First-principles data

An O atom (bonded to 2 In, 1 Ga and 1 Zn; 2.74 Å from the defect) at an O vacancy holding one H (charge +1; as H on metal; the missing O was bonded to 1 In and 3 Zn; nearest metals Zn at 1.9 Å, In at 1.9 Å, Zn at 2.0 Å, Zn at 3.1 Å and Zn at 3.2 Å) in low-density a-InGaZnO4 (ρ = 4.75 g/cm³) was studied in r2SCAN meta-GGA (remark: not checked against measurements; a learned potential made the glass; without the cell's charged background, about 0.2 eV higher per unit of positive charge; with the core hole its sign may differ), where its initial-state O 1s binding-energy shift (relative to its element's mean in the defect-free film) equals 0.12 eV and its initial-state O 1s binding-energy shift (relative to the same atom without the defect) equals -0.22 eV. Within r2SCAN meta-GGA, an O atom (bonded to 4 Zn; 3.26 Å from the defect) at interstitial H (charge -1; as a hydroxyl; nearest metals Zn at 2.4 Å, Zn at 2.4 Å, Zn at 2.6 Å, Zn at 2.6 Å and Zn at 3.3 Å) in amorphous Ga-Zn-O with Ga:Zn = 1:5 (remark: not checked against measurements; a learned potential made the glass; it may ionize in a larger cell; metals trap two of the electrons, and in HSE06 such forms are almost never as stable as charge +1; includes a lasting rearrangement of the glass; without the cell's charged background, about 0.2 eV higher per unit of positive charge; with the core hole its sign may differ) is found to have an initial-state O 1s binding-energy shift (relative to its element's mean in the defect-free film) of 0.34 eV and an initial-state O 1s binding-energy shift (relative to the same atom without the defect) of -0.06 eV. Within r2SCAN meta-GGA, an O atom (bonded to 1 In, 1 Ga and 2 Zn; 3.21 Å from the defect) at interstitial H (charge -1; as H on metal; nearest metals Zn at 1.6 Å, Zn at 1.7 Å, Ga at 2.8 Å, Zn at 3.3 Å and Ga at 3.3 Å) in amorphous indium gallium zinc oxide with an atomic ratio of In:Ga:Zn = 2:1:2 (remark: not checked against measurements; a learned potential made the glass; usually not the lowest form at this charge; without the cell's charged background, about 0.2 eV higher per unit of positive charge; with the core hole its sign may differ) is found to have an initial-state O 1s binding-energy shift (relative to its element's mean in the defect-free film) of 1.00 eV and an initial-state O 1s binding-energy shift (relative to the same atom without the defect) of 0.16 eV. An O atom (bonded to 1 In, 1 Ga and 1 Zn; 3.90 Å from the defect) at interstitial H (charge +1; as a hydroxyl; nearest metals In at 2.6 Å, In at 2.8 Å, Ga at 2.8 Å, In at 2.9 Å and Ga at 3.1 Å) in amorphous indium gallium zinc oxide with an atomic ratio of In:Ga:Zn = 2:1:1 was studied in r2SCAN meta-GGA (remark: not checked against measurements; a learned potential made the glass; without the cell's charged background, about 0.2 eV higher per unit of positive charge; with the core hole its sign may differ), where its initial-state O 1s binding-energy shift (relative to its element's mean in the defect-free film) equals -0.48 eV and its initial-state O 1s binding-energy shift (relative to the same atom without the defect) equals 0.05 eV.